CdGa4As4S (R3m, no. 160) by r2SCAN → shear modulus of elasticity 40 GPa, Young's modulus 100 GPa
rock-salt scandium monosulphide (Fm-3m, no. 225) by r2SCAN → enthalpy of formation -2.1 eV/atom [lab value: formation enthalpy -413 kJ/mol (NaCl type, 298 K)]